First-principles data

formula; symmetry; case; method; remark; result
HfCoPdIn; F-43m; Ni substituting for Pd, 1 in 8; PBEsol+DMFT; -; "largest lasting moment of a d shell in the paramagnet 0.902 μB; largest instantaneous moment of a d shell 1.575 μB"
InMnGaF6; P312; (11-20) surface, 10.9 Å film; DFT-HSE06; -; "mean distance to the nearest neighbour 1.969 Å; distance between the film's outermost nuclei 10.40 Å; shortest distance between two atoms 1.782 Å"
potassium lanthanum titanium oxide KLaTi2O6; C2/m, #12; point defect F_O (4-fold site), 1 of 18 replaced; TM; doubtful: it includes the strain energy of another functional's geometry; substitution energy 0.5 eV
PtNi2Al3 intermetallic; P-3m1, #164; (10-10) face, 10.8 Å thick layer; DFT-PBEsol; -; density of states within about 0.2 eV of the Fermi level 0.499 states/eV per atom